Simulation summary

formula  theory  remark  Δ$_{r}$G(200 °C, 1 bar) [kJ/mol]  Δ$_{r}$G(300 °C, 1 bar) [kJ/mol]  Δ$_{r}$G(400 °C, 1 bar) [kJ/mol]
gas-phase silylation Ni(CH2CHCH2)Cp + SiH4 → Ni(SiH3)Cp + CH3CHCH2  ωB97M-V//ωB97X-D3(BJ)  not checked against measurements  29.2  22.5  15.9